First-principles data

* the gas-phase dissociative electron attachment e⁻ + Ta(O)H(OiPr)2 → Ta(O)H(OiPr)⁻ + OiPr: ωB97M-V//ωB97X-D3(BJ) (remark: not checked against measurements) Eth (thermochemical, 0 K) 4.38 eV
* Y-doped polar orthorhombic Hf0.5Zr0.5O2 (Pca2₁) with Y on 12.5% of cation sites and charge-compensating vacancies on 3.12% of O sites, stress-free, one quasi-random Hf14Zr14Y4O62 cell: DFT (LDA) unit-cell parameter a 5.195 angstrom, b 5.036 angstrom, c lattice parameter 5.077 angstrom